VSbO5 in Amm2 was studied in SCAN, where its hole effective mass (harmonic mean over directions) equals 2.533 m_e.
Within DFT (PBEsol), PdNi₃Ge₂Si₂ in Pm is found to have an a-axis lattice constant of 5.294 Å, a lattice parameter b of 3.442 Å, a c of 5.790 Å, a ρ of 7.616 g/cm3, an average nearest-neighbor distance of 2.323 Å and a conventional unit-cell parameter β of 90.50 degrees.
Al₄PSbAs₂ in I4̄ ((001) biaxial strain, ε∥ = +2.4%, ε⊥ = 0) was studied in DFT (PBEsol) (remark: doubtful), where its mean electronic dielectric constant ε∞ equals 10.37 and its orientationally averaged refractive index in the long-wavelength limit equals 3.221.
Within DFT (PBEsol), YRe₂SiC in Cmcm ([010], [001] shear strain component = +2.4%) is found to have an average nearest-neighbor distance of 2.194 Å, a shortest bond length from Y to its first coordination sphere of 2.695 Å and a distance from yttrium to the furthest atom in its first coordination sphere of 2.711 Å.
HgInAlTe₄ in I4̄ was studied in DFT (PBEsol), where its average electron effective mass equals 0.10 m_e.
Within SevenNet-0 (machine-learned potential), Co₂PtSi₆ in P3̄m1 (remark: without LO-TO splitting) is found to have a highest Γ-point phonon frequency of 411 cm^-1.
Within r2SCAN+rVV10, PbBeS₂ in P6̄m2 is found to have a calculated VBM–CBM gap of 1.37 eV.
Within DFT (LDA), Ge2Ga2Te5 in P-3m1 (remark: doubtful: it includes the strain energy of another functional's geometry) is found to have an enthalpy of formation of -0.07 eV/atom.
Pb₂ZrSnO₆ in Amm2 was studied in DFT (PBEsol), where its calculated minimum direct band gap equals 2.272 eV.
Within GW (G0W0 from PBE), BaSrTiSnO₆ in F4̄3m is found to have a calculated VBM–CBM gap of 5.04 eV.
Cd₂SSe in R3̄m was studied in TPSS, where its calculated VBM–CBM gap equals 0.00 eV.
GeSc₂Te₄ in I4̄m2 was studied in DFT (PBE), where its enthalpy of formation equals -0.81 eV/atom.